Simulation summary

KBa2Nb3O10 (potassium barium niobium oxide) (space group Cmcm) was studied in DFT-r2SCAN, where its ε(0) equals 135.
Within DFT-r2SCAN, the Pa-Pt-In compound PaPtIn (space group F-43m) is found to have an ε(0) of 45.